gaseous RhO(OH)2, name: dihydroxooxorhodium | ωB97X-D3(BJ) | distance from the Rh centre to the nearest ligand O atom 1.645 Å | center-to-ligand d_max(Rh–O) 1.846 Å | O-Rh-O bond angle (min.) 116 degrees | maximum O-Rh-O angle 122 degrees
gaseous Rh(acac)(chd)⁻, doublet, anion of: (acetylacetonato)(1,3-cyclohexadiene)rhodium | ωB97X-D3(BJ) | distance from the Rh centre to the nearest ligand O atom 2.133 Å | center-to-ligand d_max(Rh–O) 2.209 Å | distance from the Rh centre to the nearest ligand C atom 2.080 Å | center-to-ligand d_max(Rh–C) 2.314 Å | angle between two Rh–O bonds 86 degrees | smallest O-Rh-chd angle 128 degrees